First-principles data

Crystal & Space group & System & Method & Remark & Result \\
\hline
Sc5IrIn4 & P4/mmm & - & r²SCAN & doubtful & density of states N(E) averaged over approximately EF ± 0.2 eV 0.469 states/eV per atom \\
Sn2IrRhBa & P4/nmm, #129 & (1 0 0) surface, 9.2 Å film & HSE & - & density of states N(E) averaged over approximately EF ± 0.2 eV 0.452 states/eV per atom \\
CuNi & P63/mmc, #194 & (10-10) surface, 8.6 Å film & WC & doubtful: the smearing may have much effect on the result & density of states N(E) averaged over approximately EF ± 0.2 eV 1.248 states/eV per atom; largest local spin magnetic moment μ_spin 0.000 μ_B \\
ScHfZnIn & P4mm & - & vdW-DF3-opt1 & - & density of states N(E) averaged over approximately EF ± 0.2 eV 0.764 states/eV per atom; average vF 2.436 10⁵ m/s \\
Mo2TaCN2 & P-6m2, #187 & (11-20) surface, 7.2 Å film & r2SCAN+SOC & - & density of states N(E) averaged over approximately EF ± 0.2 eV 0.471 states/eV per atom \\
VIr3In2 & P4/mmm & (110) surface, 6.2 Å film & DFT-LDA & - & density of states N(E) averaged over approximately EF ± 0.2 eV 0.995 states/eV per atom \\
Pd2Au3CuSn6 & P-3m1 & (10-10) surface, 10.9 Å film & r²SCAN & - & density of states N(E) averaged over approximately EF ± 0.2 eV 0.468 states/eV per atom \\
RhAuIn4 & - & (101) film, about 7 Å thick ({111} on the underlying cubic axes), with Tl for the outermost In & DFT-LDA & doubtful & density of states N(E) averaged over approximately EF ± 0.2 eV 0.539 states/eV per atom \\
Al3Co2 & R-3m, #166 & (10-11) surface, 7.1 Å film & GGA-PBEsol & - & density of states N(E) averaged over approximately EF ± 0.2 eV 0.935 states/eV per atom; spin polarization near the Fermi level -28.96 %; largest local spin magnetic moment μ_spin 1.088 μ_B \\
Sn2VSe6 & R-3, #148 & sheet, 2 layers & rVV10 & not the ground state; doubtful & density of states N(E) averaged over approximately EF ± 0.2 eV 0.307 states/eV per atom \\
ZnLaAsN & R3m, #160 & (11-20) surface, 5.9 Å film & AM05 & - & density of states N(E) averaged over approximately EF ± 0.2 eV 0.836 states/eV per atom \\
CuNiPdLa2 & P21/m, #11 & (1 1 0) surface, 14.1 Å film & HSE & - & density of states N(E) averaged over approximately EF ± 0.2 eV 0.554 states/eV per atom \\
PdV5 & C2/m, #12 & (1 1 0) surface, 11.4 Å film & r2SCAN+SOC & - & density of states N(E) averaged over approximately EF ± 0.2 eV 0.929 states/eV per atom \\
Ta3Mo4 & R-3m & (10-11) surface, 11.4 Å film & GGA-PBEsol & - & density of states N(E) averaged over approximately EF ± 0.2 eV 0.780 states/eV per atom \\
NbHf3CN2 & Imm2, #44 & - & r²SCAN & - & density of states N(E) averaged over approximately EF ± 0.2 eV 0.415 states/eV per atom \\
Rh3Al4 & R-3m & (0001) surface, 20.2 Å film & HSE12+SOC & - & density of states N(E) averaged over approximately EF ± 0.2 eV 0.355 states/eV per atom \\